- Sb3Te2Se2 (C2/m), (20-1) surface: r2SCAN+rVV10 work function φ 4.13 eV
- La3 Sn1 (111) surface (Pm-3m): r2SCAN+rVV10 work function φ 3.20 eV